Computed values

| Formula | Space group | Method | Static dielectric constant ε_0 | experiment |
|---|---|---|---|---|
| LiBeF3 (lithium trifluoroberyllate) | R-3 | r²SCAN+rVV10 | 3 | - |
| ZnC2O4 (zinc(II) oxalate) | P21/c | r²SCAN+D4 | 11 | - |
| lanthanum stannate pyrochlore | - | r2SCAN | 17 | - |
| Ba2B3S6Br | P-1 | HSE06 | 8 | - |
| K2AuAs | Cmcm | HSE06 | 13 | - |
| Na3TaO4 | I-43m | r2SCAN | 11 | - |
| Ruddlesden–Popper NaNdTiO4 | P4/nmm | r2SCAN | 23 | - |
| KSnAs | P63mc | r2SCAN | 11 | - |
| GeAs2 (germanium diarsenide) | Pnma | r2SCAN | 16 | - |
| SrAg2Br4 | I4/mmm | r2SCAN | 15 | - |
| CsCl-type silver monobromide | - | r2SCAN | 57 | AgBr (Fm-3m): static permittivity 13.1 (at 2 MHz) |
| LaLuAg2Te4 | Cmm2 | r²SCAN+rVV10 | 17 | - |
| perite (PbBiO2Cl) | - | HSE06 | 31 | - |
| Ca2AcAsO6 | R3 | PBEsol | 19 | - |
| Tl2CdSiTe4 | I-42m | r²SCAN+rVV10 | 24 | - |
| RbGaO2 | I-42d | r2SCAN | 9 | - |